First-principles data

We ran r2SCAN meta-GGA on Ca3 Cu4 Si2 (C2/m) and found that its width of hyperbolic range is 0.00 eV and its mean interband ε2 from 800 to 2500 nm is 31. When Cu2 Ga4 Y3 (C2/m) is calculated with r2SCAN meta-GGA, the width of hyperbolic range is 0.00 eV and the mean interband ε2 from 800 to 2500 nm is 31.